DFT results

Task: estimate the DFT (r2SCAN) result for a Sb-on-Ge substitution in orthorhombic Sr2Rh5Ge4 in Fmmm, no. 69 (1 of 12 replaced).
Answer: lattice parameter a 5.803 angstrom, cell length b 10.12 angstrom, unit-cell edge length c 14.34 angstrom, mean dopant–neighbour distance over the 5 closest atoms 2.613 angstrom and lattice volume change on a per-atom basis 1.268 %

Q: What does DFT (r2SCAN) give for a Nb-on-Li substitution in LiNbO3-type LiTaO3 (1 of 8 replaced)?
A: The lattice parameter a is 5.149 angstrom, the unit-cell edge length c is 13.94 angstrom, the mean dopant–neighbour distance over the 6 closest atoms is 2.189 angstrom and the lattice volume change on a per-atom basis is 1.470 %.

Task: estimate the DFT (r2SCAN) result for monoclinic TiIrZn2 in P21/m, no. 11.
Answer: lattice parameter a 5.337 angstrom, cell length b 4.260 angstrom, unit-cell edge length c 5.435 angstrom, D_calc 10.70 g/cm3, average distance from each atom to its closest neighbor 2.543 angstrom and conventional-cell β 111.3 degrees

Q: What does DFT (r2SCAN) give for tetragonal CaCo4Sn6 in I-42m, no. 121?
A: The lattice parameter a is 6.676 angstrom, the unit-cell edge length c is 9.295 angstrom, the D_calc is 7.920 g/cm3, the average distance from each atom to its closest neighbor is 2.574 angstrom and the minimum interatomic distance is 2.494 angstrom.